Calculated properties

F on O's site next to N on O's site in anatase TiO2 (I41/amd) (charge 0, atom: N with 3 Ti at 1.89 to 1.92 Å, part of the defect) was studied in PBEsol ΔSCF on r2SCAN geometries (remark: such values missed their lab check), where its N 1s core-level binding energy shift relative to substitutional N on the O site in charge state -1 equals 0.10 eV.

Within hybrid DFT (HSE06), monoclinic (P21/c) ZrO2 with La on 3.12% of the cation sites, Ga on 3.12% of the cation sites and compensating vacancies on 1.56% of the O sites (stress-free, one quasi-random Zr30LaGaO63 cell) (remark: not checked against measurements) is found to have a ⟨ε∞⟩ of 4.48.

Within transition-state theory on rev-vdW-DF2//r2SCAN+rVV10, bis(ethylbenzene)molybdenum adsorbed on amorphous SiO2 surface with an OH density of 4.1 nm⁻² (1.45 nm² supercell, gas pressure 10 Pa) (remark: not checked against measurements; one patch of a glass that a learned potential made; the slab has a lower form) is found to have a log10 of the equilibrium fractional coverage by the intact molecule at 250 °C, ignoring reactions of -5.4.

Within r2SCAN ΔSCF on r2SCAN+rVV10 geometries, an Al atom (bonded to O and 2 C, and to 3 O of the surface) of intact adsorbed AlMe2(OiPr) on clean α-Al2O3(0001) (adsorbate coverage of 0.73 per nm²) (remark: its lab check passed, but had no case like this; its calibration, in a metal, may not carry over; at best metastable, as a reacted form is lower) is found to have a BE(Al 2p3/2) relative to E_vac of the surface prior to adsorption (single-line experimental calibration) of 79.93 eV.

Within DFT (r2SCAN), a Zn atom (with a share of the trapped electrons; neighbours O at 1.95, 1.99 and 2.07 Å; nearest metal In at 2.67 Å; 1.75 Å from the defect) at an O vacancy holding one H (charge -1; as H on metal; the missing O was bonded to 3 Ga; nearest metals In at 1.6 Å, Zn at 1.7 Å, In at 2.6 Å, Ga at 2.7 Å and Zn at 3.9 Å) in amorphous multicomponent oxide with In, Ga and Zn cations in a mole ratio of 1:2:1 (remark: not checked against measurements; a learned potential made the glass; metals trap two of the electrons, and in HSE06 such forms are almost never as stable as charge +1; without the cell's charged background, about 0.2 eV higher per unit of positive charge; with the core hole its sign may differ) is found to have a ΔEB(Zn 1s, initial state) with respect to the pristine-film Zn average of 0.61 eV and an initial-state contribution to the Zn 1s binding energy shift, referenced to the same atom with no defect present of 0.27 eV.

Within r2SCAN with HSE06 band edges, a substitutional selenium impurity (SeC) in carbon (Fd-3m) (growth conditions chosen to minimise the dopant's formation energy, chemical potentials of 0 eV (Se) and 0.12 eV (C) referenced to the elements) (remark: not converged with the cell's size; not checked against measurements) is found to have an energy of formation for net charge +1 with the electron chemical potential at the VBM of 10.89 eV, an energy of formation for net charge 0 with the electron chemical potential at the VBM of 14.81 eV and an energy of formation for net charge -1 with the electron chemical potential at the VBM of 19.80 eV.

Within ωB97X-D3(BJ), gaseous Co(MeCp)2⁻ (triplet, anion of: bis(methylcyclopentadienyl)cobalt) is found to have a Hirshfeld partial charge on cobalt of 0.09 e, a Hirshfeld charge on each methylcyclopentadienyl ligand of -0.54 e, a Hirshfeld spin density on Co of 1.77 and a Hirshfeld spin population on each methylcyclopentadienyl ligand of 0.11.

substitutional F on the O site in amorphous Ga-Zn-O (Ga:Zn = 5:1) (O site, first coordination shell in the undefected structure: 3 Ga at 1.83, 1.84, 1.92 Å) was studied in hybrid DFT (HSE06) (remark: a learned potential made the glass; not checked against measurements; one site in one model; the ion has left its site, so it's more like an interstitial near a neutral vacancy), where its transition level ε(+1/-1) measured down from the CBM equals 0.22 eV.

An O atom (bonded to 4 In; 3.60 Å from the defect) at an O vacancy (charge 0; the missing O was bonded to 3 In and 1 Zn; nearest metals In at 1.9 Å, In at 2.0 Å, In at 2.4 Å, Zn at 2.7 Å and Ga at 3.6 Å) in amorphous In-Ga-Zn oxide (In:Ga:Zn = 4:1:1) was studied in DFT (r2SCAN) (remark: not checked against measurements; a learned potential made the glass; it may ionize in a larger cell; with the core hole its sign may differ), where its ΔEB(O 1s, initial state) with respect to the pristine-film O average equals 0.20 eV and its initial-state contribution to the O 1s binding energy shift, referenced to the same atom with no defect present equals 0.01 eV.

Within r2SCAN+rVV10, palladium (110) surface, bare before adsorption, with 9.3 × 10¹⁴ Cl atoms/cm² adsorbed (surface unit cell of 0.86 nm²) (remark: a rebuilt layer, which a real surface needn't reach; from a provisional projection; its electronic state is in doubt; r2SCAN+rVV10's magnetism here may be an artefact) is found to have an average ICOHP per intact Pd–Pd back bond before the surface is modified, for a lifted surface Pd that goes on to bind 4 added Cl of -1.00 eV and a bond-averaged ICOHP of the back bonds to Pd left intact by the modification (modified surface, outwardly displaced surface Pd bound to 4 added Cl) of -0.16 eV.

Within ωB97X-D3(BJ), gaseous MnS2 (name: manganese disulfide) is found to have an ω_1 (harmonic, 4 modes in ascending order) of 62 cm^-1, an ω_2 (harmonic, 4 modes in ascending order) of 63 cm^-1, an ω_3 (harmonic, 4 modes in ascending order) of 307 cm^-1 and an ω_4 (harmonic, 4 modes in ascending order) of 462 cm^-1.

monolayer MoSSe (S-Mo-Se from bottom to top) on monolayer WSe2 with AbA BcB stacking (stacking listed bottom to top, anions in uppercase, layers strained to a common in-plane lattice constant) was studied in HSE06 on r2SCAN+rVV10 geometries (remark: not checked against measurements), where its VBM at K relative to the vacuum level above equals -4.814 eV, its VBM weight on layer 1 from the bottom equals 100 %, its VBM weight on layer 2 from the bottom equals 0.00 %, its CB edge position (K point) vs. top vacuum level equals -3.818 eV, its fraction of the CBM state localized on layer 1 from the bottom equals 0.00 % and its fraction of the CBM state localized on layer 2 from the bottom equals 100 %.

Within ωB97M-V/SMD//B3LYP-D4 with 12 explicit outer waters, the aqueous half-reaction [Mo(OH)4(H2O)2] + H⁺ + e⁻ ⇌ [Mo(OH)3(H2O)3] (remark: the method's mean absolute error on like measurements is 0.19 V) is found to have a standard half-cell reduction potential versus SHE of -0.07 V.

the transformation of SiH(NH2)3 plus H2O into Si(OH)(NH2)3 plus H2 under aqueous conditions (1 mol dm⁻³ in pure water, undissociated forms, no explicit solvent) was studied in DLPNO-CCSD(T)/CBS//B3LYP-D4 plus ωB97M-V/SMD solvation (remark: checked against only a few measurements), where its Gibbs free energy of reaction at 25 °C equals -87.6 kJ mol⁻¹.

an interstitial O2 molecule in amorphous In-Ga-Zn oxide (In:Ga:Zn = 2:1:3) (at a site beside a void where it rests at charge 0 as a triplet O2 molecule, with O bonded to Zn at 2.32 Å, and O bonded to Zn at 2.35 Å) was studied in HISS (remark: a learned potential made the glass; not checked against measurements, and a related check on crystals missed; one site in one model; includes a lasting rearrangement of the glass), where its defect correlation energy U_eff equals 0.12 eV.

the reaction 2 TaI5(g) + 11 [Al(CH3)2Cl]2(g) → Ta2Al(s) + 10 Al(CH3)2I(g) + 11 Al(CH3)Cl2(g) + 13 CH3(g) was studied in rev-vdW-DF2 (remark: this method missed its lab check, putting depositions too far uphill), where its electronic contribution to the reaction energy equals 34.76 eV, its reaction Gibbs energy at 200 °C with all gaseous species at partial pressures of 1 bar equals 16.21 eV, its reaction Gibbs energy at 300 °C with all gaseous species at partial pressures of 1 bar equals 12.76 eV and its reaction Gibbs energy at 400 °C with all gaseous species at partial pressures of 1 bar equals 9.36 eV.